Calculations on La7Rh5 in Cm with r2SCAN meta-GGA yield a formation energy of -0.66 eV per atom.